PET-OMAD-S (machine-learned potential) gives the (112̄0) surface plane of trigonal GeSiC (No. 156) (10.0 Å slab) a γ_surf of 0.85 J/m².